compound & space group & case & theory & remark & result \\
\hline
Sn3S4Se2 & P3m1 & Sb at the Se position (site 1 of 2), 25% Sb & HSE06+D3(BJ) & - & calculated occupied-unoccupied gap 0.000 eV \\
Ca6PdAu5 & C2/m & Sr at the Ca position (next to 6 Au and 2 Pd), 1 in 18 & PBEsol & - & electronic density of states near the Fermi level (within about 0.4 eV) 0.557 states/eV per atom \\
CaLa4Ag5(1 1 0) surface & P4/mmm & 10.5 Å film & BLYP & doubtful: it includes the strain energy of another functional's geometry & surface energy per unit area 0.64 J m-2 \\
Sc2AuAl3 & P63/mmc & - & r2SCAN+SOC & - & electronic density of states near the Fermi level (within about 0.4 eV) 0.717 states/eV per atom \\
Sc3In3Ga2N8 & C2/m & neutral N vacancy (site 1 of 5), 48-atom cell, from the pure elements & PBEsol & - & defect formation enthalpy ΔHf 2.27 eV \\
Sr3LaTaAl3O12 & Amm2 & Ga at the Al position (site 2 of 2), 1 in 6 & PBEsol & - & energy of substitution 3.17 eV \\
Ta2Se & P4/nmm & Sb at the Ta position (13-fold site), 25% Sb & r²SCAN & doubtful: the average over energy may be far from the value at the Fermi level itself, and can even change the other way & electronic density of states near the Fermi level (within about 0.4 eV) 0.520 states/eV per atom \\
Ga5Al7 & C2/m & neutral Al vacancy (next to 8 Al and 4 Ga), 36-atom cell & r²SCAN & - & average outward movement of the atoms coordinating the defect site -0.207 Å; max. displacement of host atoms 2.502 Å \\
Nb2PtAl3 & P63/mmc & - & PBEsol & - & lowest zone-center optical phonon frequency (negative if imaginary) 82.74 cm⁻¹ \\
ordered Nb2W0.5Mo2.5(1 1 0) surface & P4/mmm & 4.5 Å film & LDA & doubtful: it includes the strain energy of another functional's geometry & surface energy per unit area 3.14 J m-2 \\
MgAlNO & Pca21 & Cu at the Mg position, 1 in 8 & HSE06 & - & unit cell dimension a 5.516 Å; lattice parameter b 6.359 Å; unit cell dimension c 5.054 Å; average distance from the impurity site to the 4 nearest atoms 2.025 Å; relative change in volume per atom -0.073 % \\
Mn2Fe5 & P-1 & - & PBEsol & - & electronic density of states near the Fermi level (within about 0.4 eV) 1.164 states/eV per atom; spin polarization near the Fermi level 41.40 %; polycrystalline shear modulus in the Voigt-Reuss-Hill approximation 108.8 GPa; E_VRH 284.0 GPa; largest local spin magnetic moment μ_spin 2.149 Bohr magnetons; Voigt-Reuss-Hill Poisson ratio ν_VRH 0.305 \\
BaCoO3 & Cmcm & - & PBEsol & doubtful; without LO-TO splitting & maximum zone-center phonon frequency (no LO-TO splitting) 658 cm⁻¹ \\
TlGeI3(0 1 0) surface & Pnma & 6.5 Å film & HSE06 & - & calculated electronic band gap 2.80 eV \\
BaCu2Se2(0 1 0) surface & Pnma & 8.3 Å film & HSE06 & - & ionization potential 4.30 eV \\
alpha′-Ag3In & - & - & BEEF-vdW & doubtful & electronic density of states near the Fermi level (within about 0.4 eV) 0.357 states/eV per atom \\
In6ReO12 & R-3 & neutral Cu interstitial, 38-atom cell, from the pure elements & r²SCAN & - & defect formation enthalpy ΔHf 2.53 eV \\
Pt3Pd13 & Amm2 & - & HISS & - & electronic density of states near the Fermi level (within about 0.4 eV) 1.148 states/eV per atom \\
Zr3Fe2Si3 & Cmcm & Ge at the Si position (next to 2 Fe and 7 Zr), 1 in 18 & vdW-DF2 & - & electronic density of states near the Fermi level (within about 0.4 eV) 0.848 states/eV per atom \\
HfTa4Nb2C7 & P-1 & neutral H interstitial, 28-atom cell, from the pure elements & r2SCAN+SOC & - & defect formation enthalpy ΔHf 1.76 eV \\
Mg2Zn4S5Se & P1 & - & r²SCAN & - & directional harmonic mean hole mass ⟨1/mh*⟩⁻¹ 0.530 m_0; E_mix (ref. Zn6S5Se and Mg6S5Se, both R3) 5.930 meV/atom \\
ZrSSe & P2/m & two-dimensional (2D) nanosheet, 1 layer & HSE06+D3 & - & CBM depth below vacuum 5.13 eV \\
FeCo4Pt & P6/mmm & - & r²SCAN & - & mean atomic volume 11.9 Å^3/atom \\
MgLaNi2Si2 & P-3m1 & neutral vacancy on the La sublattice, 24-atom cell & PBEsol & - & electronic density of states near the Fermi level (within about 0.4 eV) 0.568 states/eV per atom \\
Na2LiSc6Nb3N12 & Fmm2 & - & PBEsol & - & ΔHf -1.46 eV atom⁻¹ \\
TaCu2Zn3 & P4/mmm & - & HSEsol+SOC & - & electronic density of states near the Fermi level (within about 0.2 eV) 0.279 states/eV per atom \\
NaTl2BiI6 & R3 & Te substituting for I (site 1 of 2), 1 in 18 & DD-RSH-CAM & - & calculated largest gap near EF 1.703 eV; calculated occupied-unoccupied gap 1.606 eV; net spin magnetisation per cell 1 Bohr magnetons; largest local spin magnetic moment μ_spin 0.462 Bohr magnetons \\
MgCd2SSe2 & P3m1 & - & r2SCAN-L & - & CBM effective mass 0.23 m_0 \\
NiAu3 & C2/m & Mn at the Ni position, 1 in 8 & optB88-vdW & - & electronic density of states near the Fermi level (within about 0.4 eV) 0.681 states/eV per atom; spin polarization near the Fermi level -5.37 %; net spin magnetisation per cell 4.349 Bohr magnetons; largest local spin magnetic moment μ_spin 4.014 Bohr magnetons \\
NiAu2Zn & P4mm & - & SG4 & - & electronic density of states near the Fermi level (within about 0.2 eV) 0.407 states/eV per atom; average band velocity magnitude at EF 6.277 10⁵ m/s \\
La3Al3Si(0 1 0) surface & Imm2 & 6.6 Å film & HSE12+SOC & doubtful: it includes the strain energy of another functional's geometry & surface energy per unit area 1.20 J m-2 \\
V5Se2S2(0 0 1) surface & C2/m & 19.3 Å film & r²SCAN & - & mean nearest-neighbor separation 2.383 Å; film thickness (nucleus to nucleus) 17.68 Å; closest atom–atom distance 2.315 Å \\